Simulation summary

r²SCAN+rVV10 run on TiN(111) capped by a complete O layer occupying the sites the next N layer would take, one O in three bearing H, band of the symmetric Ti-O stretch of O bonded to three Ti (mixed with the symmetric Ti-O stretch of OH bonded to three Ti; the higher in wavenumber of 2 such; one mode per cell), cell covering 0.9 square nanometres (remark: not checked against measurements; an idealized termination) finished: infrared intensity (per cell, field normal to the surface) = 100 km/mol
harmonic transition-state theory on r²SCAN+rVV10//rev-vdW-DF2 run on cleavage of SiH2Cl2* into SiHCl2* and H* on CsCl-structured RuSi(110) with Ru/Si termination and 7.2 preadsorbed Cl per nm², 0.97 nm² of surface per periodic cell (remark: the same calculation in rev-vdW-DF2 missed its lab check on clean surfaces' barriers; the surface itself rearranges) finished: log10 of the reaction probability per collision from the gas (300 °C, if the layer doesn't block it) = -2.6
r²SCAN-D4/SMD//B3LYP-D4 run on cleavage of the Si–N bond of the silicon nitride cluster model SiF3-NHSiH3 by HF in aqueous solution, associative path, 1 extra explicit water, 1 M etchant (remark: this method missed its lab check; no saddle was found, so a constrained structure stands in for it) finished: Gibbs energy of the fourth transition state relative to the separated reactants (Si-N breaks, 25 °C) = 2.6 kJ/mol
r²SCAN+rVV10 run on MgAl2O4 (amorphous), one Kr atom, most stable site in a single supercell, center 1.63 Å from the nearest unperturbed host atom, shortest guest–host distance d(Kr–O) = 2.63 Å, static (remark: a learned potential made the glass; bonds of the glass change) finished: harmonic wavenumber of the guest with the glass held still (highest mode) = 180 cm-1, harmonic wavenumber of the guest with the glass held still (2nd highest mode) = 150 cm-1, harmonic wavenumber of the guest with the glass held still (3rd highest mode) = 140 cm-1